DFT results

We ran LC-ωPBE-D3(BJ)/SMD//B3LYP-D4 on Si–H bond scission by HF(aq) in the Si(GeH3)(OH)2–H cluster model of SiGe (plus 3 explicit H2O, etchant conc. 1 M, proceeding associatively) (remark: this method missed its lab check) and found that its activation free energy at 25 °C (largest rise from the reactants or any earlier minimum) is 72.4 kJ mol⁻¹ and its log10 of the Eyring rate constant per bond (s⁻¹) at 25 °C and 1 M etchant is 0.1.
We ran optB88-vdW//r2SCAN+rVV10 on (dimethylamino)trimethylsilane adsorbed on TiN(111) surface with 1 ML of NH at the lattice positions of the next N layer (0.93 nm² surface unit cell) (remark: not checked against measurements) and found that its adsorption energy for molecular (undissociated) adsorption, negative if favourable is -0.78 eV.
When an O atom (bonded to 3 Ga; 2.86 Å from the defect) at interstitial H (charge -1; as H on metal; nearest metals Ga at 1.5 Å, Ga at 2.9 Å, Ga at 2.9 Å, Ga at 3.0 Å and Ga at 3.3 Å) in amorphous Ga2O3 (a-Ga2O3) is calculated with r2SCAN meta-GGA (remark: such values missed their lab check; a learned potential made the glass; usually not the lowest form at this charge), the ¹⁷O quadrupole coupling C_Q (eQV_zz/h) is 4.84 MHz and the quadrupolar asymmetry parameter η_Q is 0.78.
When the reaction Hf(NMe2)4 → HfC8H24N4(H)* (in which the surface's O-H bond parts, with what it took from the surface in brackets; Hf(NMe2)4 = tetrakis(dimethylamido)hafnium) at a full inhibitor layer of ethanethiol (bound by EtSH + OH* → C2H5S* + H2O; 3.3 per nm²) on amorphous HfO2 with 6.7 OH/nm² (1.19 nm² slab cell, gas phase at 10 Pa) is calculated with transition-state theory on ωB97M-V//r2SCAN+rVV10 (remark: not checked against measurements; an unconfirmed saddle; one patch of a glass that a learned potential made; the product can fall back, so it assumes a further step that takes 1 s; with estimated vibrations), the log10 of the net rate per site in s⁻¹ at 150 °C, ignoring competing reactions is -3.5, the log10 of the net rate per site in s⁻¹ at 250 °C, ignoring competing reactions is -6.9 and the log10 of the net rate per site in s⁻¹ at 350 °C, ignoring competing reactions is -9.1.
When the gas-phase dissociative electron attachment e⁻ + Fe(CO)2(NO)2 → Fe(CO)2(NO) + NO⁻ is calculated with B2GP-PLYP-D3(BJ)//ωB97X-D3(BJ) (remark: not checked against measurements), the 0 K thermochemical threshold energy is 1.35 eV.
When the gas-phase ion-pair formation e⁻ + GeH3(OSiMe3) → GeH3⁻ + OSiMe3⁺ (rearranged) + e⁻ is calculated with PBE0-D3(BJ)//ωB97X-D3(BJ) (remark: not checked against measurements), the 0 K thermochemical threshold energy is 8.71 eV.
When an O vacancy near the interface of nitrided SiO2 on Si(001) (0.2 Å into the amorphous SiO2 from interface 1, total charge 0, reaction: Si-Si + H2 → Si-H + H-Si) is calculated with HISS (remark: one path at one site in one model; an end point may not be fully relaxed; more than one step, with one saddle converged; the path dips below its start; not checked against measurements), the energy barrier from the initial state to the transition state is 1.67 eV.
We ran optB88-vdW//r2SCAN+rVV10 on C6H6 adsorbed on bare copper(111) (0.88 nm² surface unit cell) (remark: not checked against measurements) and found that its adsorption energy for molecular (undissociated) adsorption, negative if favourable is -0.63 eV.
When tantalum (Im-3m, cubic) (under equibiaxial tensile strain in the (110) plane, relaxed along the normal) is calculated with RPBE (remark: past the first instability in r2SCAN), the mean in-plane true stress σ_∥ (biaxial ε = 8%) is 12.5 GPa, the mean in-plane true stress σ_∥ (biaxial ε = 10%) is 14.2 GPa, the mean in-plane true stress σ_∥ (biaxial ε = 12%) is 14.9 GPa, the mean in-plane true stress σ_∥ (biaxial ε = 13%) is 14.8 GPa and the mean in-plane true stress σ_∥ (biaxial ε = 14%) is 14.3 GPa.
When the reaction O-H* + HfCl4 → O-HfCl3* + HCl at a full inhibitor layer of acetic acid (bound by AcOH + OH* → C2H3O2* + H2O; 5.4 per nm²), less one molecule per cell, on amorphous Al2O3 with 7.2 OH/nm² (1.11 nm² surface unit cell) is calculated with rev-vdW-DF2//r2SCAN+rVV10 (remark: not checked against measurements; one patch of a glass that a learned potential made; the reference layer relaxed to a lower form; the slab has a lower form), the transition-state energy relative to the separated reactants is 0.48 eV, the energy barrier with respect to the adsorbed state is 1.91 eV, the transition-state destabilization by the inhibitor (positive if raised), inhibited minus uninhibited surface at their respective best sites is 1.80 eV and the ΔE, separated reactants → separated products is -0.12 eV.
When Al-terminated θ-CuAl2(100) with 15.6 O atoms per nm², deposited at random and annealed (mean of 2 samples, cut with its top layer 1.09 Å above the next (Al) layer, 115 Å² surface cell) is calculated with r2SCAN meta-GGA (remark: not checked against measurements; the bare face reconstructs in this cell), the fraction of reflected electrons with conserved in-plane wavevector is 0.50 and the probability of electron reflection into another band is 0.43.
When the reaction Ru(tmm)(CO)3 → Ru(tmm)(CO)2* + CO (Ru(tmm)(CO)3 = tricarbonyl(trimethylenemethane)ruthenium) at a full inhibitor layer of acetic acid (bound by AcOH + OH* → C2H3O2* + H2O; 3.4 per nm²) on amorphous WO3 with 4.1 OH per nm² (a model of tungsten's native oxide) (1.46 nm² cell) is calculated with optB88-vdW//r2SCAN+rVV10 (remark: not checked against measurements; from a constrained structure, not a true saddle; one patch of a glass that a learned potential made), the transition-state energy relative to the separated reactants is 0.67 eV, the energy barrier with respect to the adsorbed state is 1.64 eV and the transition-state destabilization by the inhibitor (positive if raised), inhibited minus uninhibited surface at their respective best sites is -0.07 eV.
When (Sc, Nb)-codoped t-Hf0.5Zr0.5O2 (P42/nmc) with dopants on 12.5% and 12.5% of cation sites, respectively (fully relaxed, single Hf12Zr12Sc4Nb4O64 SQS) is calculated with r2SCAN+rVV10 (remark: this method missed its lab check), the orientationally averaged static dielectric constant, clamped cell is 51.2, the lowest principal static dielectric constant at constant strain is 19.1, the intermediate principal value of the clamped static dielectric tensor is 56.4 and the ε_max^S (static, largest principal value) is 78.1.
We ran r2SCAN+rVV10 on a polar o-phase (Pca21) Hf0.5Zr0.5O2 (110) film with 8 layers of metal ions and vacuum on both sides (polar axis c, Hf and Zr in alternate planes, with 1 × (3 O replaced by 2 N) on each face per 37 Å² cell) (remark: not checked against measurements) and found that its cation sublattice layer spacing L1–L2 (L1 at the face with the higher vacuum level E_vac) is 1.343 angstrom, its cation sublattice layer spacing L2–L3 (L1 at the face with the higher vacuum level E_vac) is 2.105 angstrom, its cation sublattice layer spacing L3–L4 (L1 at the face with the higher vacuum level E_vac) is 1.598 angstrom, its cation sublattice layer spacing L4–L5 (L1 at the face with the higher vacuum level E_vac) is 2.045 angstrom, its cation sublattice layer spacing L5–L6 (L1 at the face with the higher vacuum level E_vac) is 1.623 angstrom and its cation sublattice layer spacing L6–L7 (L1 at the face with the higher vacuum level E_vac) is 2.032 angstrom.
When PF/Pt(111) is calculated with rev-vdW-DF2, the minimum bond length from adsorbed-species phosphorus to surface platinum is 2.21 angstrom and the F–P bond length in the adsorbate is 1.58 angstrom.
We ran r2SCAN+rVV10 on (2,4-dimethylpentadienyl)(ethylcyclopentadienyl)ruthenium adsorbed on a full inhibitor layer of aniline (bound by aniline → C6H6N* + ½ H2; 1.9 per nm²) on bare ruthenium(0001) (1.57 nm² surface unit cell) (remark: not checked against measurements) and found that its adsorption energy for molecular (undissociated) adsorption, negative if favourable is -1.09 eV.
When one CH4 molecule in amorphous H12Si108 (a-Si:H, 10 at.% H) (single-cell bottleneck, center-to-nearest-atom distance 1 Å in the pristine glass, closest approach 2.10 Å between H and Si) is calculated with PBE0-D3(BJ) on r2SCAN+rVV10 geometries (remark: not checked against measurements; a learned potential made the glass; bonds of the glass change; what the saddle joins is unconfirmed; the barrier is only a lower bound for its path; one of the path's saddles is unconfirmed, so the barrier may be too low; a lower path may be missing), the permeation barrier (highest point on the lowest-barrier path through the glass, relative to the free gas) is 4.68 eV and the energy barrier for diffusion along the easiest path through the glass (highest point minus lowest-energy site) is 5.04 eV.
We ran r2SCAN on r2SCAN+rVV10 geometries on a C atom (in C9H23HfN2O; bonded to 3 H and C; one of 4 alike) of the adsorbed product of the step O-Hf(NEtMe)3* + iPrOH → O-Hf(NEtMe)2(OiPr)* + HNEtMe (earlier: Hf(NEtMe)4 binds at O-H and loses NEtMe as HNEtMe) on (101) surface of α-cristobalite SiO2 with a single-silanol density of 4.9 nm⁻² (surface coverage 0.61 nm⁻²) (remark: the product may have lower forms) and found that its ground-state QTAIM charge of C is -0.03 e, its atoms-in-molecules (AIM) charge on C with the core vacancy present and its charge counted is -1.12 e, its screening electrons gained by the adsorbate with the core hole (Bader count, which overstates charge transfer) is 0.06 and its initial-state C 1s CLS range over like atoms (max − min) is 0.42 eV.
When cubic SiC (3C, F-43m) with 3.7% of the silicon atoms replaced by antimony (1.8×10²¹ cm⁻³) (periodically repeated neutral impurity with -43m point symmetry, at the pure host's r2SCAN lattice constants) is calculated with r2SCAN meta-GGA (remark: not checked against measurements), the mean NN distance d_NN of Sb is 2.052 angstrom, the Sb off-center displacement is 0.00 angstrom and the ⟨d_NN⟩ of the replaced atom in the pure host is 1.887 angstrom.
We ran ωB97M-V//ωB97X-D3(BJ) on gaseous Zr(NH2)3 (name: triamidozirconium) and found that its change in cation energy upon geometry optimization from the neutral structure is -0.15 eV.
When a Si dangling bond (backed by one Ge, one O and one Si) with Sb in place of the Si near the interface of HfO2/SiO2 on Si0.75Ge0.25(001) strained to Si (0.6 Å into the Si0.75Ge0.25 from interface 1, its upper (001) face against SiO2) is calculated with HSE06 hybrid DFT (remark: one site in one model), the spin-only total magnetic moment of the supercell, charge state 0 is 0.00 μ_B, the shortest bond distance from the Sb atom, to a neighbouring O, charge state 0 is 2.017 angstrom and the net atomic charge on the Sb atom from IAO population analysis, charge state 0 is 0.63 e.
When the dissociation of gaseous HfCl3(OSiH3)⁻ into HfCl3 and SiH3O⁻ is calculated with ωB97M-V//ωB97X-D3(BJ) (remark: not checked against measurements), the 0 K dissociation energy is 3.78 eV.
We ran DD-PBE0 on self-trapped holes (a peroxide at charge +2) in amorphous In-Zn oxide (In:Zn = 1:3) (on atoms within a few Å of an O site at the top of the valence band, originally bonded to Zn at 1.91 Å, Zn at 1.93 Å, Zn at 1.97 Å, Zn at 2.18 Å, Fermi level at the conduction band minimum, against the perfect film) (remark: a learned potential made the glass; not checked against measurements, and a related check on crystals missed; a single hole may be bound too weakly; one site in one model) and found that its E_form, charge state +1 is 1.86 eV.
When gaseous IrBr3 (name: iridium tribromide) is calculated with ωB97M-V//ωB97X-D3(BJ), the ΔE_elec(singlet − triplet) is 0.17 eV and the electronic energy of the S = 2 state relative to the S = 1 state is 0.27 eV.